{"compound": "Cs2TaF2Br4", "space_group": "C2/m, no. 12", "method": "SevenNet-0 (machine-learned potential)", "volume [Å³/atom]": 35.9}
{"compound": "BaNi2Ge", "space_group": "P63/mmc, no. 194", "system": "arsenic-for-germanium substitution, 1 out of 8", "method": "HSE06", "substitution energy [eV]": -0.62}